Simulation summary

At the ωB97X-D3(BJ) level, the gas-phase ligand exchange Si(OCH3)4 + GeH4 → SiH(OCH3)3 + GeH3OCH3 shows a r(Si–H) for the bond formed in the first product of 1.48 angstrom, a MBO of the newly formed Si–H bond in product 1 of 0.97, a Hirshfeld charge of Si in the first product of 0.50 e, a new Ge–O bond length in the second product of 1.78 angstrom, a MBO of the newly formed Ge–O bond in product 2 of 0.99 and a Hirshfeld charge of the germanium atom in the second product of 0.38 e. According to B3LYP-D4/C-PCM, the first transition state in the aqueous oxidation of the Si-H bond of Si-H at a corner of a ten-atom cage cut from silicon and capped with H, as on a (111) face (a cluster model of silicon) by H2O2 with NH3 (3 further explicit waters, etchant at 1 mol/L, its parts already together, multistep oxidation; at this point: Si-O forms) has a length of the Si–H bond to the leaving group of 1.490 angstrom, a magnitude of the imaginary frequency ν‡ of 83 1/cm, a r(Si–O, forming) of 2.352 angstrom and a forming bond–leaving group bond angle of 78 deg.